With r²SCAN with HSE06 band edges, we obtain for a vacancy on the Hg sublattice (V_Hg) in HgZn2S3 (Fdd2) a transition level above valence band (+2/0) of 0.46 eV, a transition level below conduction band (+2/0) of 1.65 eV, a transition level above valence band (0/-1) of 0.73 eV, a transition level below conduction band (0/-1) of 1.38 eV, a transition level above valence band (-1/-2) of 0.82 eV and a transition level below conduction band (-1/-2) of 1.29 eV.
Calculations on a vacancy–Ti defect pair (V_In–Ti_In) in c-diindium trioxide with PBE0 (remark: the host may rearrange around Ti_In–v_In(+2); the host may rearrange around Ti_In–v_In(+1)) yield a transition level above valence band (+2/+1) of 0.92 eV.
With r²SCAN with HSE06 band edges, we obtain for a Mg-on-Sc substitution (Mg_Sc) in Sr2ScGaS5 (Cmc21) a transition level above valence band (+1/0) of 0.50 eV, a transition level below conduction band (+1/0) of 2.43 eV, a transition level above valence band (0/-1) of 0.65 eV and a transition level below conduction band (0/-1) of 2.28 eV.
With HSE06, we obtain for a Be–B defect pair (Be_B–B_N) in h-boron nitride (P63/mmc) a transition level above valence band (0/-1) of 2.93 eV, a transition level below conduction band (0/-1) of 2.62 eV, a transition level above valence band (-1/-2) of 4.37 eV and a transition level below conduction band (-1/-2) of 1.19 eV.
Calculations on a F-on-Se substitution (F_Se) in Cu2HfSe3 (C2/m) (atomic position 4i: 0.42, 0, 0.65) with r²SCAN with HSE06 band edges yield a transition level above valence band (+1/0) of 1.21 eV and a transition level below conduction band (+1/0) of 0.06 eV.
Calculations on a Se interstitial (Se_i) in MgZnSe2 (Pmn21) with HSE06 yield a transition level above valence band (+1/0) of 0.39 eV and a transition level below conduction band (+1/0) of 2.59 eV.
Calculations on Sb on Te's site in CaTe2O5 (P21/c) (site 4e at 0.35 0.14 0.49) with HSE06 yield a transition level above valence band (+1/-1) of 1.60 eV and a transition level below conduction band (+1/-1) of 3.12 eV.
Calculations on an O-on-N substitution (O_N) in MgZrN2 (I41/amd) with r²SCAN with HSE06 band edges yield a transition level above valence band (+1/0) of 1.59 eV and a transition level below conduction band (+1/0) of 0.00 eV.
With HSE06, we obtain for a Sr-on-Ag substitution (Sr_Ag) in BaAgScSe3 (P21/m) a transition level above valence band (+1/0) of 1.39 eV and a transition level below conduction band (+1/0) of 0.03 eV.
Calculations on a Sn antisite on the Zn site (Sn_Zn) in inverse spinel dizinc stannate (P4122) (Wyckoff position 4a (0, 0.22, 0)) with r²SCAN with HSE06 band edges (remark: further charges may be stable) yield a transition level above valence band (+2/+1) of 3.15 eV, a transition level below conduction band (+2/+1) of 0.11 eV, a transition level above valence band (+1/0) of 3.23 eV and a transition level below conduction band (+1/0) of 0.03 eV.
Calculations on a Mg-on-In substitution (Mg_In) in Ag2InAlTe4 (I-4) with r²SCAN+rVV10 with HSE06 band edges yield a transition level above valence band (0/-1) of 0.05 eV and a transition level below conduction band (0/-1) of 1.48 eV.
With r²SCAN with HSE06 band edges, we obtain for S vacancy in AgTaS3 (Cmcm) (site 8f at 0 0.33 0.57) (remark: further charges may be stable) a transition level above valence band (+2/+1) of 0.28 eV, a transition level below conduction band (+2/+1) of 0.11 eV, a transition level above valence band (+1/0) of 0.36 eV and a transition level below conduction band (+1/0) of 0.03 eV.
Calculations on Si on B's site in Ba2Ca(BO3)2 (C2/m) with HSE06 yield a transition level above valence band (+1/0) of 3.64 eV, a transition level below conduction band (+1/0) of 2.26 eV, a transition level above valence band (0/-1) of 3.77 eV and a transition level below conduction band (0/-1) of 2.13 eV.
With HSE06, we obtain for a N-on-Te substitution (N_Te) in MgHg2CdTe4 (I-42m) a transition level above valence band (+1/-1) of 0.23 eV and a transition level below conduction band (+1/-1) of 0.89 eV.
Calculations on a N–Ga defect pair (N_O–Ga_Mg) in magnesium monoxide with HSE06 yield a transition level above valence band (+2/+1) of 0.38 eV, a transition level below conduction band (+2/+1) of 6.16 eV, a transition level above valence band (+1/0) of 1.58 eV, a transition level below conduction band (+1/0) of 4.96 eV, a transition level above valence band (0/-2) of 6.33 eV and a transition level below conduction band (0/-2) of 0.21 eV.
With r²SCAN with HSE06 band edges, we obtain for a vanadium-on-In substitution in orthorhombic perovskite bismuth indate (Pna21) a transition level above valence band (+2/+1) of 1.96 eV, a transition level below conduction band (+2/+1) of 2.21 eV, a transition level above valence band (+1/0) of 2.45 eV, a transition level below conduction band (+1/0) of 1.72 eV, a transition level above valence band (0/-1) of 3.17 eV and a transition level below conduction band (0/-1) of 1.01 eV.